HSE06 gives interstitial Ag in galena (PbS) (Fm-3m) a distance from the Ag atom to its nearest neighbour, S (charge +1) of 2.61 Å.